Calculated properties

According to r2SCAN, orthorhombic ScHf2Ni4Ge4 in Immm has a formation enthalpy of -0.7 eV atom⁻¹. According to r2SCAN, orthorhombic Ta3Mo2Cr in Cmmm has a formation enthalpy of -0.1 eV atom⁻¹. At the r2SCAN level, hexagonal Co6AgP4 in P-6m2 shows a formation enthalpy of -0.4 eV atom⁻¹. According to r2SCAN+rVV10, rhombohedral Tl4Pm3HoS8 in R-3m has a formation enthalpy of -1.7 eV atom⁻¹. According to r2SCAN, monoclinic La2Mn12GaGe11 in Cm has a formation enthalpy of -0.2 eV atom⁻¹. According to r2SCAN, tetragonal La2Mn3IrSi4 in P-4m2 has a formation enthalpy of -0.8 eV atom⁻¹. According to r2SCAN, tetragonal FeRh12Ir3 in P4/mmm has a formation enthalpy of 0.0 eV atom⁻¹. At the r2SCAN+rVV10 level, Sb8S3 in R-3m shows a formation enthalpy of -0.1 eV atom⁻¹.